Calculated properties

We ran transition-state theory on rev-vdW-DF2//r2SCAN+rVV10 on the reaction [C4H9S]* + TiI4 → I* + [C4H9S]TiI3 at a full inhibitor layer of butanethiol (bound by BuSH → C4H9S* + ½ H2; 5.6 per nm²) on clean TiN(100) surface (1.78 nm² cell, gas at 10 Pa) (remark: not checked against measurements; from a constrained structure, not a true saddle; its electronic state is in doubt; the reference layer relaxed to a lower form; the top may be a constrained point on the way into the layer; with estimated vibrations) and found that its lg(k/s⁻¹) for the reaction starting from the adsorbed state, 400 °C is -18.8. We ran r2SCAN+rVV10 on the reaction [C4H9S]* + ZrCp(NMe2)3 → NMe2* + [C4H9S]Zr(C5H5)(NMe2)2 (ZrCp(NMe2)3 = (cyclopentadienyl)tris(dimethylamido)zirconium) at a full inhibitor layer of butanethiol (bound by BuSH + OH* → C4H9S* + H2O; 3.3 per nm²) on amorphous HfO₂ film surface with an areal OH density of 6.7/nm² (1.19 nm² cell) (remark: not checked against measurements; one patch of a glass that a learned potential made) and found that its reaction energy to the adsorbed products, relative to the separated reactants is -0.52 eV and its overall reaction energy, separated reactants to separated products is 0.23 eV. We ran r2SCAN+rVV10 on the reaction O-H* + NiCp2 → O-Ni(C5H5)* + CpH (NiCp2 = bis(cyclopentadienyl)nickel) on methylated amorphous SiO2 (a model of SiOCH), with 2.8 Si-CH3 and 1.4 OH per nm² (1.45 nm² cell) (remark: not checked against measurements; one patch of a glass that a learned potential made; the slab may have a lower form) and found that its reaction energy to the adsorbed products, relative to the separated reactants is -0.20 eV, its overall reaction energy, separated reactants to separated products is 0.47 eV, its reaction energy from the separated reactants to the separated products, with the surface annealed is 0.35 eV and its ΔE_des (gaseous product) is 0.68 eV. We ran transition-state theory on optB88-vdW//r2SCAN+rVV10 on the reaction Ru(EtCp)2 → Ru(EtCp)* + EtCp* (Ru(EtCp)2 = bis(ethylcyclopentadienyl)ruthenium) at a full inhibitor layer of 1,3-diisopropylimidazol-2-ylidene (bound by IiPr → IiPr*; 1.3 per nm²) on bare Cu(111) slab (1.48 nm² cell, gas at 10 Pa) (remark: not checked against measurements; the product can fall back, so it assumes a further step that takes 1 s; with estimated vibrations) and found that its log10 of the net rate per site in s⁻¹ at 150 °C, for this reaction in the absence of competing ones is -33.0, its log10 of the net rate per site in s⁻¹ at 250 °C, for this reaction in the absence of competing ones is -29.1 and its log10 of the net rate per site in s⁻¹ at 350 °C, for this reaction in the absence of competing ones is -26.5. When the reaction [C6H6N]H* + Ru(EtCp)2 → [C6H6N]Ru(EtCp)* + EtCpH (Ru(EtCp)2 = bis(ethylcyclopentadienyl)ruthenium) at a full inhibitor layer of aniline (bound by aniline → C6H6N* + ½ H2; 4.0 per nm²) on Ru(0001), with a quarter layer of O in hcp hollows (2×2) (1.76 nm² cell) is calculated with rev-vdW-DF2//r2SCAN+rVV10 (remark: not checked against measurements; from a constrained structure, not a true saddle), the saddle-point energy relative to the isolated reactants is 4.81 eV and the surface reaction barrier starting from the adsorbed state is 5.41 eV. When H2O adsorbed on a full inhibitor layer of CF3COOH (bound by CF3COOH → C2OF3* + O* + ½ H2; 3.4 per nm²) on bare W(110) slab (1.48 nm² cell) is calculated with optB88-vdW//r2SCAN+rVV10 (remark: r2SCAN+rVV10 missed its lab check on layers' densities and losses), the adsorption energy of the intact molecule, negative when bound is -0.83 eV.